First-principles data

Q: What does DD-PBE0 on HSE06 geometries give for the Y$_{\mathrm{Al}}$–V$_{\mathrm{Al}}$ pair in AlN (charge -2, spin 1/2, about Cs symmetry, nucleus: N with 4 Al at 1.88 to 1.91 Å, 2.88 Å from the atom with the most spin, mean of 2 alike)?
A: The ¹⁴N isotropic hyperfine coupling constant is 3.56 MHz, the ¹⁴N anisotropic hyperfine constant b (A∥ = a + 2b) is 1.77 MHz, the C$_Q$(¹⁴N) is -0.07 MHz and the Voronoi spin population of the atom is 0.029 electrons.